We ran optB88-vdW//rev-vdW-DF2 on atomic I adsorbed on Ru(0001) precovered with 2.5 acac per nm² (1.59 nm² cell, acac: acetylacetonate) (remark: the same calculation in rev-vdW-DF2 missed its lab check on clean surfaces; the clean surface's cell may differ in width) and found that its change in adsorption energy from the clean surface (positive if weaker) is 0.11 eV. We ran optB88-vdW//rev-vdW-DF2 on CHOH(ads) on Rh(111) at a preadsorbed hfac coverage of 1.3 nm⁻² (1.57 nm² cell, hfac: hexafluoroacetylacetonate) (remark: the same calculation in rev-vdW-DF2 missed its lab check on clean surfaces; the clean surface's cell may differ in width) and found that its change in adsorption energy from the clean surface (positive if weaker) is -0.24 eV.